{"formula": "α-cristobalite SiO2(101) at a hydroxyl coverage of 4.9 nm⁻² (one OH per silanol Si)", "case": "reaction O-H* + Ta(OMe)5 → O-Ta(OMe)4* + MeOH (first ligand exchange), lateral cell size 1.63 nm²", "xc": "r2SCAN+rVV10", "TS bond length of the new H-O bond [Å]": 1.21, "TS bond length of the new Ta-O bond [Å]": 2.24, "TS bond length of the scissile O-H bond [Å]": 1.18, "TS bond length of the scissile Ta-O bond [Å]": 2.11}